Simulation summary

InBPSb [R3m] was studied in HISS, where its N(E) within ~0.2 eV of EF equals 0.183 states/eV per atom.
Within rSCAN, Ru2Ag [P-6m2] is found to have a N(E) within ~0.2 eV of EF of 0.644 states/eV per atom, a degree of spin polarisation around EF of -9.53 % and a highest spin magnetic moment among all atomic sites of 1.203 μ_B.
Mg2SiSn [I4/mmm] was studied in r2SCAN, where its N(E) within ~0.2 eV of EF equals 0.328 states/eV per atom, its average vF equals 11.68 10⁵ m/s, its Drude plasma energy ħω_p averaged over directions equals 9.085 eV, its basal-plane Drude plasma energy ħω_p equals 9.832 eV, its intraband plasma energy for polarisation parallel to the c axis equals 7.369 eV and its ρ × λ (directional average) equals 8.516 10⁻¹⁶ Ω m².
Within WC, SnGe2Pb2 [Cm] is found to have a N(E) within ~0.2 eV of EF of 0.173 states/eV per atom.
Within LDA, InBPAs [Pmm2] is found to have a N(E) within ~0.2 eV of EF of 0.061 states/eV per atom.
Within HSE06, BaCuPF [P4/nmm] is found to have a N(E) within ~0.2 eV of EF of 0.292 states/eV per atom, a Voigt–Reuss–Hill shear modulus of 34.71 GPa, a Hill-averaged Young's modulus of 88.03 GPa, a single-crystal elastic constant C11 of 125.7 GPa, a single-crystal elastic constant C12 of 21.08 GPa and a single-crystal elastic constant C13 of 46.20 GPa.
Ba2AuCu [R3m] (-2.4% uniaxial strain along [1-100]) was studied in HSEsol, where its N(E) within ~0.2 eV of EF equals 0.525 states/eV per atom, its average vF equals 3.647 10⁵ m/s, its energy relative to the unstrained structure equals 2.622 meV/atom and its uniaxial normal stress (compression negative) equals -0.868 GPa.
IrSn2 [Fm-3m] was studied in mBEEF, where its N(E) within ~0.2 eV of EF equals 0.400 states/eV per atom and its average vF equals 8.083 10⁵ m/s.
Within PBEsol+SOC, MgSc2Ag [Fm-3m] is found to have a N(E) within ~0.2 eV of EF of 1.112 states/eV per atom and an average vF of 2.578 10⁵ m/s.
Ti5Ni3 [P4/mmm] (on the lattice of Ti5Ir3) was studied in WC, where its N(E) within ~0.2 eV of EF equals 1.150 states/eV per atom.
Within r2SCAN, YAlWSe6 [P312] is found to have a N(E) within ~0.2 eV of EF of 0.175 states/eV per atom.
Within HSE12s, Ta3Pd2 [I4/mmm] is found to have a N(E) within ~0.2 eV of EF of 0.529 states/eV per atom.
HfNi2Cu [I4/mmm] was studied in HSE06, where its N(E) within ~0.2 eV of EF equals 0.294 states/eV per atom and its average vF equals 6.315 10⁵ m/s.
Within HSE06, Ti2InC MAX phase (biaxially strained by +3.6% in the (10-10) plane, cell otherwise fixed) is found to have a N(E) within ~0.2 eV of EF of 0.235 states/eV per atom.
VTa2Mo [P4/mmm] was studied in HSE06, where its N(E) within ~0.2 eV of EF equals 1.004 states/eV per atom and its average vF equals 5.341 10⁵ m/s.
Within HSE06, Hf3TiC2N2 [P-6m2] is found to have a N(E) within ~0.2 eV of EF of 0.227 states/eV per atom.